Simulation summary

O atom in an interstitial position near the boundary between monoclinic ZrO2(001) and amorphous SiO2, 3.6 Å into the monoclinic ZrO2 from interface 1, bonded to 1 O + 3 Zr at charge +2, bonded to 3 Zr at charge -2
functional: HSE06
remark: one site in one model; a metastable level; the defect moves or rebonds away from this site; its depth differs with its charge; this method missed its lab check; includes rebonding
vertical charge-transition level from -1 to 0, measured from the m-ZrO2 valence-band maximum: 0.06 eV
reorganisation energy released in charge state 0 after vertical charge transition from -1: 2.66 eV
mass-weighted structural difference between the equilibrium geometries in charge states 0 and -1: 12.7 amu^½ Å